Calculated properties

ilmenite-type CuVO3 (R-3, #148) by MACE-MPA-0 (machine-learned potential) => mean atomic volume 10.5 Å³/atom
Mg2HgZnS4 (P3m1) by PET-OMat-S (machine-learned potential) => mean atomic volume 23.3 Å³/atom
Sn6SiC (P3m1), +1.5% biaxial strain in the (0001) plane by r2SCAN => mean atomic volume 29.0 Å³/atom
Sr4Sc4InGa3 (I4mm, #107) by PET-MAD-S 1.6 (machine-learned potential) => mean atomic volume 29.3 Å³/atom
Cs3RbTe2 (P-4m2, #115), ε_biax = +1.5% in the (001) plane by PET-OMat-S (machine-learned potential) => mean atomic volume 60.2 Å³/atom
CaLa2PtAl3Ge2 (Amm2) by r²SCAN+SOC => mean atomic volume 22.0 Å³/atom
La6AsP3Se2 (C2, #5), ε_biax = +1.6% in the (100) plane by HISS+SOC => mean atomic volume 28.6 Å³/atom
YScIn2N4 (Pmm2), -2% uniaxial strain along [001] by PET-OMat-S+D3(BJ) (machine-learned potential) => mean atomic volume 12.6 Å³/atom